DFT results

[revPBE] MnMoP₂ (P3̄m1, trigonal): net magnetization = 0.4 Bohr magnetons per atom
[PBEsol] Ga3AlAs4 (P3m1), +0.75% uniaxial strain along [0001]: calculated lowest direct bandgap = 0.537 eV; vs experiment: Ga0.75Al0.25As (alloy, F-43m): band gap 1.81 eV (film, 300 K, direct, reflectivity)
[HSE06@PBE] Cd₂SeS (Pmn2₁, orthorhombic), (001)-plane biaxial strain: +0.5%: calculated VBM–CBM gap = 1.5 eV
[PBEsol] NiCoFe₂ (Fm3̄m, cubic), pressure: 6 GPa: volume = 11 Å³/atom
[LDA] In3NTe3 (P-62m), on the lattice of Sc3NTe3: calculated VBM–CBM gap = 0.0 eV
[r2SCAN] CuIn5Se8 (F-43m): volume = 26 Å³/atom
[PBE] In₃Lu (Pm3̄m, cubic): Poisson's ratio (Hill) = 0.316, polycrystalline longitudinal sound velocity = 3.080 km s⁻¹, transverse acoustic velocity v_T in polycrystalline form = 1.597 km s⁻¹, θ_D from elastic constants = 182.6 K; vs experiment: Debye temperature 151 K (AuCu3 type, single crystal, Bloch-Grüneisen fit to resistivity)
[PBEsol] Li4GeSiP4 (Amm2): formation energy per atom = -0.2 eV atom⁻¹
[PBEsol] B-Ta₂O₅, (001)-plane biaxial strain: +1.2% (remark: doubtful): effective mass of electrons = 2.09 m_0
[rSCAN] Cd₂RbKF₆ (Fm3̄m, cubic) (remark: doubtful): hole effective mass (harmonic mean over directions) = 1.006 m_0
[PBE] RuTiHf₂N₄ (Pmmm, orthorhombic), pressure: 2 GPa: a = 3.156 Å, b-axis length = 4.434 Å, unit-cell edge length c = 6.155 Å, density ρ = 10.84 g/cc, mean nearest-neighbour (NN) spacing = 2.181 Å, shortest center-to-vertex distance in the Hf coordination polyhedron = 2.181 Å
[PET-OMat-S (machine-learned potential)] GeSc2Te4, sheet: lowest optical-branch frequency at the BZ center (negative for an imaginary mode) = 35.11 1/cm
[PBE] AuHF₂ (P4/mmm, tetragonal): N(E) within ~0.2 eV of E_F = 0.210 states/eV per atom, ⟨v_F⟩ = 8.802 10⁵ m/s
[r2SCAN] WS2, sheet, +2% biaxial strain in its plane: lowest optical-branch frequency at the BZ center (negative for an imaginary mode) = 286.7 1/cm
[PBE] rutile SnO₂: calculated VBM–CBM gap = 0.9 eV; vs experiment: band gap 3.7 eV (rutile, 0 K)
[PBE] Pd₃Pt₃GeSi₂ (P6̄2m, hexagonal), (0001)-plane biaxial strain: +3.6%: N(E) within ~0.2 eV of E_F = 0.190 states/eV per atom, E_strain = 15.12 meV atom⁻¹, average in-plane stress (σ_xx + σ_yy)/2 (tensile > 0) = 3.599 GPa
[PET-MAD-S 1.6 (machine-learned potential)] TiBeCTe (I2₁2₁2₁, orthorhombic) (remark: doubtful: it relaxed to a cell whose proportions differ from the given one's by over 8%): lowest optical-branch frequency at the BZ center (negative for an imaginary mode) = 33.53 1/cm
[rSCAN] NbMnP₂ (P3̄m1, trigonal), pressure: 3 GPa: net magnetization = 0.6 Bohr magnetons per atom
[PBEsol] Sr3Ca3Au2ZnHg (Amm2), -1.2% biaxial strain in the (001) plane: E_strain = 1.639 meV atom⁻¹, average in-plane stress (σ_xx + σ_yy)/2 (tensile > 0) = -0.712 GPa
[WC] Cu3AsSe4 (I-42m), at 1.5 GPa: N(E) within ~0.2 eV of E_F = 0.282 states/eV per atom
[PBE] TaBaO₃ (Pm3̄m, cubic): Poisson's ratio (Hill) = 0.277, polycrystalline longitudinal sound velocity = 5.917 km s⁻¹, transverse acoustic velocity v_T in polycrystalline form = 3.284 km s⁻¹, θ_D from elastic constants = 451.0 K
[revPBE] osbornite (TiN), (001)-plane biaxial strain: -3%: N(E) within ~0.2 eV of E_F = 0.407 states/eV per atom, ⟨v_F⟩ = 7.196 10⁵ m/s, E_strain = 38.04 meV atom⁻¹, average in-plane stress (σ_xx + σ_yy)/2 (tensile > 0) = -22.35 GPa
[PBEsol] α-Sn (Fd3̄m, cubic), [111] axis strained by +3%, remaining dimensions unchanged: N(E) within ~0.2 eV of E_F = 0.084 states/eV per atom, E_strain = 6.079 meV atom⁻¹, uniaxial stress σ (positive in tension) = 2.125 GPa
[r2SCAN] SnSiC₂ (P6₃mc, hexagonal): hole effective mass (harmonic mean over directions) = 0.481 m_0
[PBE] NiPtFeMn (Pmm2, orthorhombic) (remark: doubtful): formation energy per atom = -0.1 eV atom⁻¹
[MACE-MPA-0 (machine-learned potential)] InAg₃Eu₄As₄ (P6̄m2, hexagonal): lowest optical-branch frequency at the BZ center (negative for an imaginary mode) = -27.15 1/cm
[PBE] ZnMg₅O₆ (C2/m, monoclinic), (001)-plane biaxial strain: +1%: E_strain = 1.690 meV atom⁻¹, average in-plane stress (σ_xx + σ_yy)/2 (tensile > 0) = 2.988 GPa
[optB88-vdW] MnPdCo₂ (P2₁/m, monoclinic): N(E) within ~0.2 eV of E_F = 1.479 states/eV per atom, spin polarization near E_F = -15.54 %, highest spin magnetic moment among all atomic sites = 1.340 μ_B
[SevenNet-l3i5+D3(BJ) (machine-learned potential)] SnSi₃O₈ (Pmm2, orthorhombic): bulk elastic modulus = 262 GPa
[revTPSS] V₂CrNbTa₂C₄ (Pm, monoclinic): N(E) within ~0.2 eV of E_F = 0.523 states/eV per atom, spin polarization near E_F = 20.79 %, highest spin magnetic moment among all atomic sites = 1.022 μ_B
[r2SCAN] Ag₃NO₄ (P4̄3n, cubic): density ρ = 6.668 g/cc, mean nearest-neighbour (NN) spacing = 1.755 Å, a = 5.848 Å, mean distance d_avg of the 4 nearest atoms from the N site = 1.392 Å
[MACE-MPA-0 (machine-learned potential)] Pb₃Ag (Pm3̄m, cubic): formation energy per atom = 0.1 eV atom⁻¹